When ZnSiP (C2/m, no. 12) is calculated with DFT-HSE06, the calculated minimum direct energy gap is 0.67 eV, the calculated E_gap with SO coupling is 0.61 eV and the calculated Eg^dir (with SOC) is 0.67 eV.
When MoV₆Nb (Amm2, no. 38) is calculated with DFT-r2SCAN, the orbital-resolved DOS at EF for Nb 4d (eV⁻¹ per Nb atom) is 0.69, the orbital-resolved DOS at EF for V 3d (eV⁻¹ per V atom) is 1.33 and the orbital-resolved DOS at EF for Mo 4d (eV⁻¹ per Mo atom) is 0.42.
We ran r2SCAN+rVV10 on C₁₀H₁₀OS (P1̄, no. 2) and found that its effective mass of holes in a direction inclined at 2° to [11̄0] is 8.4 m_e, its effective hole mass along the ab-plane normal is 16 m_e and its effective mass of holes in a direction inclined at 7° to [110] is 41 m_e.
We ran r2SCAN+rVV10 on ScMgCuTe₃ (P2₁/m, no. 11) and found that its energy above the convex hull is 78 meV atom⁻¹, its energy of cohesion is 3.83 eV atom⁻¹, its crystallographic density Dx is 5.67 g/cm^3 and its formation energy per atom including spin-orbit coupling is -0.873 eV atom⁻¹.
We ran DFT-r2SCAN on BiGaCrO6 (P42nm) and found that its Néel transition temperature is 19 K, its T_MFA is 33 K, its θCW is -67 K, its magnon band width is 11 meV, its spin-wave velocity vsw (maximum) is 6.2 km/s and its minimum magnon velocity v_min is 2.6 km/s.
When MgCuP₂O₇ (C2, no. 5) is calculated with DFT-r2SCAN, the elastic stiffness constant C11 is 176 GPa, the elastic stiffness constant C12 is 52.7 GPa, the elastic stiffness constant C13 is 81.9 GPa, the elastic stiffness constant C22 is 253 GPa, the elastic stiffness constant C23 is 123 GPa and the elastic stiffness constant C33 is 233 GPa.
We ran DFT-r2SCAN on BiBa₃O₆ (P2₁/c, no. 14) and found that its principal component of the electric field gradient at the bismuth site is -9.84 ×10²¹ V/m², its ηQ(Bi) is 0.53, its Bi NQCC (absolute value) is 100 MHz and its frequency of the uppermost Bi NQR line is 16.3 MHz.
When K2CaNpSe4 (P2/m) is calculated with r2SCAN+rVV10 shifted to the HSE06 gap, the 589 nm refractive index for polarization 35° off the c-axis is 2.27, the refractive index at 589 nm for light polarized along b is 2.51 and the RI at 589 nm (vibration direction 17° from a) is 2.54.
We ran DFT-r2SCAN on ordered Hf₀.₂₅Zr₀.₇₅Pd₃ (P4/mmm, no. 123) and found that its volume-normalized absorption cross section of a small nanosphere in water (400–700 nm) is 6.7 μm²/μm³ and its volume-normalized absorption cross section of a small nanosphere in water (700–1350 nm) is 1.7 μm²/μm³.
When NiV₆Sb (Pm3̄, no. 200) is calculated with DFT-r2SCAN, the 450 nm reflectance is 58 %, the 550 nm reflectance is 63 %, the 633 nm reflectance is 69 % and the 650 nm reflectance is 69 %.
We ran r2SCAN+rVV10 on CsPuCl5 (C2/c) and found that its energy above the convex hull is 59 meV atom⁻¹, its energy of cohesion is 3.80 eV atom⁻¹, its crystallographic density Dx is 4.15 g/cm^3 and its formation energy per atom including spin-orbit coupling is -2.239 eV atom⁻¹.
When NdNaCs₂Br₆ (Fm3̄m, no. 225) is calculated with r2SCAN+rVV10 (remark: 4f levels left out), the energy above the convex hull is 9 meV atom⁻¹ and the crystallographic density Dx is 4.12 g/cm^3.
When Ag₄PdMg₅ (P4/mmm, no. 123) is calculated with DFT-r2SCAN, the G-modulus is 31.1 GPa, the elastic modulus (E) is 81.9 GPa, the lateral contraction ratio ν is 0.32, the crystallographic density Dx is 6.23 g/cm^3, the bulk modulus is 75.3 GPa and the universal anisotropy index (5G_V/GR + KV/KR − 6) is 2.9.
We ran DFT-r2SCAN on CuMnS2 (R3m) and found that its atomic volume is 19 A^3/atom.
When LaBa₂Te₃ (P3̄m1, no. 164) is calculated with r2SCAN+rVV10, the elastic stiffness constant C11 is 68.1 GPa, the elastic stiffness constant C12 is 20.5 GPa, the elastic stiffness constant C13 is 31.9 GPa, the elastic stiffness constant C33 is 60.8 GPa, the elastic stiffness constant C44 is 35.4 GPa and the elastic stiffness constant C14 is 16.4 GPa.
We ran DFT-r2SCAN on CrMo₂Si₆ (C222, no. 21) and found that its avg. Bader charge (Mo) is 0.14 e, its avg. Bader charge (Cr) is 0.51 e and its avg. Bader charge (Si) is -0.13 e.
When Cu₂Pd₂Fe (C2/m, no. 12) is calculated with DFT-r2SCAN, the average QTAIM atomic volume of Fe is 10.8 Å3, the average QTAIM atomic volume of Pd is 15.9 Å3 and the average QTAIM atomic volume of Cu is 11.6 Å3.
When Cu5Cr2O10 (P-1) is calculated with r2SCAN+U, the bulk elastic modulus is 69 GPa.
We ran r2SCAN+U on Cr₂Cu₃O₈ (P1̄, no. 2) and found that its elastic stiffness constant C44 is 42.3 GPa, its elastic stiffness constant C55 is 33.9 GPa, its elastic stiffness constant C66 is 48.8 GPa, its elastic stiffness constant C14 is -5.5 GPa, its elastic stiffness constant C15 is 30.9 GPa and its elastic stiffness constant C16 is -8.3 GPa.
We ran DFT-r2SCAN on GaCuMgSc (F4̄3m, no. 216) and found that its elastic stiffness constant C11 is 114 GPa, its elastic stiffness constant C12 is 65.7 GPa and its elastic stiffness constant C44 is 71.5 GPa.
We ran r2SCAN+rVV10 on VRb₃Te₂S₂ (Fmm2, no. 42) and found that its enthalpy of formation is -1.1 eV atom⁻¹.
We ran DFT-r2SCAN on U₂LiNa₃S₆ (C2/m, no. 12) and found that its free-carrier plasma frequency is 0.40 eV, its vF,rms is 1.02 ×10⁵ m/s, its ρλ is 336 ×10⁻¹⁶ Ω m², its ωp,min is 0.13 eV, its largest principal plasma frequency is 0.52 eV and its best-axis ρλ is 203 ×10⁻¹⁶ Ω m².
When Rb4AsBr (C2/c) is calculated with DFT-HSE06, the calculated E_gap is 0.3 eV.
When OsCsF₈ (P4/nmm, no. 129) is calculated with DFT-r2SCAN, the conduction-band density-of-states effective mass is 27 m_e, the effective density of states for electrons at room temperature is 3.5e+21 per cm³, the spacing of the two lowest conduction bands in the spin channel of the CBM is 0.00 eV, the valence-band density-of-states effective mass is 24 m_e, the hole effective density of states (Nv) at room temperature is 2.9e+21 per cm³ and the E(VB) − E(VB−1) in the spin channel of the valence-band maximum is 0.00 eV.
We ran DFT-r2SCAN on Heusler SnNi₂U and found that its Ni–Sn nearest-neighbor distance is 2.81 Å and its U–Ni nearest-neighbor distance is 2.81 Å.
When Cr₂AlTlO₈ (C2/m, no. 12) is calculated with DFT-r2SCAN, the average QTAIM atomic volume of Tl is 28.4 Å3, the average QTAIM atomic volume of Al is 3.2 Å3, the average QTAIM atomic volume of Cr is 7.2 Å3 and the average QTAIM atomic volume of O is 16.0 Å3.
When Bi₈PdBa₄ (Pmm2, no. 25) is calculated with r2SCAN+rVV10, the avg. Bader charge (Ba) is 1.23 e, the avg. Bader charge (Pd) is -0.62 e and the avg. Bader charge (Bi) is -0.54 e.
When C₁₀H₇Fe₂NO₇Se₂ (P1̄, no. 2) is calculated with r2SCAN+rVV10, the energy above the convex hull is 276 meV atom⁻¹, the energy of cohesion is 5.07 eV atom⁻¹ and the crystallographic density Dx is 2.37 g/cm^3.
We ran DFT-r2SCAN on PdRhRu (P4/nmm, no. 129) and found that its bulk elastic modulus is 255 GPa.
When ZnRuFe₂N (P4/mmm, no. 123) is calculated with DFT-r2SCAN, the per-atom electron population of the occupied Fe(3d) states is 6.6, the Fe 3d-band center vs. EF (occupied states) is -2.99 eV, the per-atom electron population of the occupied Ru(4d) states is 7.4, the Ru 4d-band center vs. EF (occupied states) is -2.77 eV, the per-atom electron population of the occupied Zn(3d) states is 10 and the Zn 3d-band center vs. EF (occupied states) is -7.47 eV.
When RuMo₃Nb₄ (Pmmm, no. 47) is calculated with DFT-r2SCAN (remark: metallic, and in good metals electrons carry most of the heat), the electronic thermal conductivity from the Wiedemann–Franz law at room temperature is 84 W m⁻¹ K⁻¹, the Pugh ratio (K/G) is 2.45, the longitudinal wave velocity is 6.10 km/s, the shear sound velocity is 3.14 km/s, the average sound velocity is 3.51 km/s, the θ_Debye is 411 K and the minimal lattice thermal conductivity (k_min) is 1.1 W m⁻¹ K⁻¹.
When Cu₄IrZr (F4̄3m, no. 216) is calculated with DFT-r2SCAN, the bulk elastic modulus is 194 GPa.